DFT results

Q: What does Boltzmann equation in PET-MAD, on a structure that the potential relaxed and DFT didn't give for MgScAlO4 (R3m) (temperature: 300)?
A: The share of the lattice thermal conductivity that is tunnelling between modes at 300 K by the Boltzmann equation in a learned potential is 2 %, the share of the heat-carrying phonons' scattering that is by four-phonon collisions at 300 K by the Boltzmann equation in a learned potential is 4 % and the free path beyond which half of the heat is carried at 300 K by the Boltzmann equation in a learned potential is 49.1 nm.

Task: estimate the Boltzmann equation in PET-MAD, on a structure that the potential relaxed and DFT didn't result for KNaTe (Pnma) (temperature: 300).
Answer: share of the lattice thermal conductivity that is tunnelling between modes at 300 K by the Boltzmann equation in a learned potential 8 %, share of the heat-carrying phonons' scattering that is by four-phonon collisions at 300 K by the Boltzmann equation in a learned potential 10 % and free path beyond which half of the heat is carried at 300 K by the Boltzmann equation in a learned potential 16.4 nm